Calculated properties

Compound & Symmetry & System & Method & Remark & Result \\
\hline
YPdGa$_2$Al$_4$ & P4/mmm, No. 123 & - & LDA & - & density of states within about 0.4 eV of the Fermi level 0.222 states/eV per atom \\
Ti$_2$CrCN$_2$ & Immm, No. 71 & neutral Cr$_\text{Ti}$, supercell size: 30 atoms & HSE & - & density of states within about 0.4 eV of the Fermi level 0.158 states/eV per atom; spin polarisation near the Fermi level -46.78 %; net spin moment of the cell 14.05 μB; largest spin moment on one atom 2.486 μB \\
ZrMo$_3$S$_5$Te$_3$ & P3m1, No. 156 & - & rVV10 & - & density of states within about 0.4 eV of the Fermi level 0.298 states/eV per atom; spin polarisation near the Fermi level 9.82 %; largest spin moment on one atom 0.175 μB \\
Ni6HfGe4 & P-6m2 & Fe substituting for Ni (11-fold site), 1 in 18 & r2SCAN+rVV10 & - & density of states within about 0.4 eV of the Fermi level 0.495 states/eV per atom \\
Sr$_3$MgCu$_3$ & P2$_1$/m, No. 11 & neutral V$_\text{Cu}$ (9-fold site), supercell size: 28 atoms & GGA-PBEsol & - & density of states within about 0.4 eV of the Fermi level 0.615 states/eV per atom \\
PuH$_3$ & P6$_3$/mmc, No. 194 & - & r²SCAN & not the ground state & density of states within about 0.4 eV of the Fermi level 0.329 states/eV per atom; spin polarisation near the Fermi level 95.92 %; largest spin moment on one atom 4.918 μB \\
L12 Ni$_3$Si & - & vanadium incorporated on the Ni sublattice, 1 of 24 replaced & r²SCAN & - & density of states within about 0.4 eV of the Fermi level 0.584 states/eV per atom; spin polarisation near the Fermi level -2.51 %; net spin moment of the cell 3.015 μB; largest spin moment on one atom 1.037 μB \\
A15 V$_3$Pd & - & Ir$_\text{V}$, 1 of 24 replaced & r²SCAN & - & density of states within about 0.4 eV of the Fermi level 1.210 states/eV per atom \\
VAl12 & Im-3 & Ga substituting for Al, 1 in 24 & HSE12s+SOC & - & density of states within about 0.4 eV of the Fermi level 0.403 states/eV per atom \\
Co$_5$PdNi$_6$ & Cmmm, No. 65 & neutral V$_\text{Co}$ (site 2 of 3), supercell size: 36 atoms & BEEF-vdW & - & density of states within about 0.4 eV of the Fermi level 1.157 states/eV per atom; spin polarisation near the Fermi level -71.78 %; net spin moment of the cell 37.36 μB; largest spin moment on one atom 1.844 μB \\
NbMo5W & Pm & - & GGA-PBEsol & - & density of states within about 0.4 eV of the Fermi level 0.540 states/eV per atom; energy of mixing from NbMo6 and NbW6 in the R-3m structure 2.378 meV/atom \\
Y$_3$RhAl$_3$Ge$_2$ & P$\bar{6}$2m, No. 189 & - & HSE & - & density of states within about 0.4 eV of the Fermi level 0.225 states/eV per atom \\
ordered W$_{1.5}$Mo$_{1.5}$Al & R32, No. 155 & - & r²SCAN & - & density of states within about 0.4 eV of the Fermi level 0.384 states/eV per atom \\
TiPdNiGa & F$\bar{4}$3m, No. 216 & neutral V$_\text{Pd}$, supercell size: 32 atoms & mBEEF & - & density of states within about 0.4 eV of the Fermi level 0.729 states/eV per atom \\
NbPd$_{12}$Al$_3$ & P4/mmm, No. 123 & - & vdW-DF-C09 & - & density of states within about 0.4 eV of the Fermi level 0.551 states/eV per atom \\
Ti$_5$V$_3$C$_4$ & Cm, No. 8 & neutral Vac$_\text{C}$ (site 1 of 4), supercell size: 36 atoms & HSE12s & - & density of states within about 0.4 eV of the Fermi level 0.545 states/eV per atom \\